We ran r2SCAN + spin-orbit coupling on CaBr$_4$ (P-1, no. 2) and found that its valence spin splitting is 0.00 meV, its valence spin splitting coefficient α is 0.00 eV Å, its conduction spin splitting is 0.00 meV and its conduction spin splitting coefficient α is 0.00 eV Å. We ran r2SCAN + spin-orbit coupling on TlYHgS$_3$ (Cmcm, no. 63) and found that its valence spin splitting is 0.00 meV, its valence spin splitting coefficient α is 0.00 eV Å, its conduction spin splitting is 0.00 meV and its conduction spin splitting coefficient α is 0.00 eV Å. We ran r2SCAN + spin-orbit coupling on AgAuC$_4$S$_4$O$_{12}$F$_{12}$ (C2/c, no. 15) and found that its valence spin splitting is 0.00 meV, its valence spin splitting coefficient α is 0.00 eV Å, its conduction spin splitting is 0.00 meV and its conduction spin splitting coefficient α is 0.00 eV Å. When C$_{10}$H$_{18}$N$_4$O$_6$ (P-1, no. 2) is calculated with r2SCAN + spin-orbit coupling, the valence spin splitting is 0.00 meV, the valence spin splitting coefficient α is 0.00 eV Å, the conduction spin splitting is 0.00 meV and the conduction spin splitting coefficient α is 0.00 eV Å. We ran r2SCAN + spin-orbit coupling on CsLiTiBr6 (P312) and found that its valence spin splitting is 4 meV and its conduction spin splitting is 0.00 meV. We ran r2SCAN + spin-orbit coupling on SnTe$_3$O$_8$ (Ia-3, no. 206) and found that its valence spin splitting is 0.00 meV, its valence spin splitting coefficient α is 0.00 eV Å, its conduction spin splitting is 0.00 meV and its conduction spin splitting coefficient α is 0.00 eV Å. We ran r2SCAN + spin-orbit coupling on CsNaPbS$_2$ (C2/m, no. 12) and found that its valence spin splitting is 0.00 meV, its valence spin splitting coefficient α is 0.00 eV Å, its conduction spin splitting is 0.00 meV and its conduction spin splitting coefficient α is 0.00 eV Å. We ran r2SCAN + spin-orbit coupling on CaZnP$_{14}$ (Pnma, no. 62) and found that its valence spin splitting is 0.00 meV, its valence spin splitting coefficient α is 0.00 eV Å, its conduction spin splitting is 0.00 meV and its conduction spin splitting coefficient α is 0.00 eV Å. When C$_{28}$H$_{38}$Br$_2$Cu$_2$N$_2$P$_2$PtS$_2$ (P-1, no. 2) is calculated with r2SCAN + spin-orbit coupling, the valence spin splitting is 0.00 meV, the valence spin splitting coefficient α is 0.00 eV Å, the conduction spin splitting is 0.00 meV and the conduction spin splitting coefficient α is 0.00 eV Å. When C10H13ClN4O3 (P-1) is calculated with r2SCAN + spin-orbit coupling, the valence spin splitting is 0.00 meV, the valence spin splitting coefficient α is 0.00 eV Å, the conduction spin splitting is 0.00 meV and the conduction spin splitting coefficient α is 0.00 eV Å. When LiMgPaS4 (Imma) is calculated with r2SCAN + spin-orbit coupling, the valence spin splitting is 0.00 meV, the valence spin splitting coefficient α is 0.00 eV Å, the conduction spin splitting is 0.00 meV and the conduction spin splitting coefficient α is 0.00 eV Å. We ran r2SCAN + spin-orbit coupling on Tl2UF8 (thallium uranium fluoride) (I4/mmm) and found that its valence spin splitting is 0.00 meV, its valence spin splitting coefficient α is 0.00 eV Å, its conduction spin splitting is 0.00 meV and its conduction spin splitting coefficient α is 0.00 eV Å. When CsCuS (Pnma, no. 62) is calculated with r2SCAN + spin-orbit coupling, the valence spin splitting is 0.00 meV, the valence spin splitting coefficient α is 0.00 eV Å, the conduction spin splitting is 0.00 meV and the conduction spin splitting coefficient α is 0.00 eV Å. We ran r2SCAN + spin-orbit coupling on BaTa$_2$S$_6$ (C2/m, no. 12) and found that its valence spin splitting is 0.00 meV, its valence spin splitting coefficient α is 0.00 eV Å, its conduction spin splitting is 0.00 meV and its conduction spin splitting coefficient α is 0.00 eV Å. We ran r2SCAN + spin-orbit coupling on La$_3$ScO$_6$ (R-3, no. 148) and found that its valence spin splitting is 0.00 meV, its valence spin splitting coefficient α is 0.00 eV Å, its conduction spin splitting is 0.00 meV and its conduction spin splitting coefficient α is 0.00 eV Å. We ran r2SCAN + spin-orbit coupling on Ca$_5$Nb$_4$O$_{15}$ (P-3m1, no. 164) and found that its valence spin splitting is 0.00 meV, its valence spin splitting coefficient α is 0.00 eV Å, its conduction split off energy is 0.094 eV, its conduction spin splitting is 0.00 meV and its conduction spin splitting coefficient α is 0.00 eV Å.